Calculated properties

hexagonal AsI<sub>3</sub> in P6<sub>3</sub>, #173; r2SCAN+D4; net spin moment: 0.00 μB/atom
orthorhombic SF<sub>4</sub> in Fdd2, #43; r2SCAN+D4; net spin moment: 0.00 μB/atom
monoclinic Ni<sub>2</sub>Si in C2/m, #12; r2SCAN; net spin moment: 0.00 μB/atom
tetragonal Li<sub>2</sub>CuF<sub>6</sub> in P4<sub>2</sub>/mnm, #136; r2SCAN; net spin moment: 0.00 μB/atom
cubic GdTe in Fm-3m, #225; PBE; net spin moment: 0.00 μB/atom
TlMn3CrO8 in R-3m; r2SCAN; net spin moment: 0.00 μB/atom
tetragonal Rb<sub>2</sub>NaCrF<sub>5</sub> in I4/mmm, #139; r2SCAN+U+rVV10; net spin moment: 0.00 μB/atom
KAg2CuO4 in P4/mmm; r2SCAN; net spin moment: 0.00 μB/atom
CrMoCl6 in Fdd2; HSE06+D3; net spin moment: 0.75 μB/atom
orthorhombic K<sub>5</sub>AuO<sub>2</sub>I<sub>2</sub> in Pbam, #55; r2SCAN; net spin moment: 0.00 μB/atom
monoclinic NaFeSe<sub>2</sub> in C2/c, #15; r2SCAN+rVV10; net spin moment: 0.00 μB/atom
Ba2CoSbO6 in C2/c; r2SCAN+U; net spin moment: 0.00 μB/atom
tetragonal Sr<sub>5</sub>LaFeO<sub>8</sub> in I4mm, #107; r2SCAN+U; net spin moment: 0.00 μB/atom
BiCuOS in P4/nmm; r2SCANh; net spin moment: 0.00 μB/atom
orthorhombic NaGeO(AsO<sub>4</sub>) in Pna2<sub>1</sub>, #33; r2SCAN; net spin moment: 0.00 μB/atom
rhombohedral LaUO<sub>4</sub> in R-3m, #166; PBE; net spin moment: 0.17 μB/atom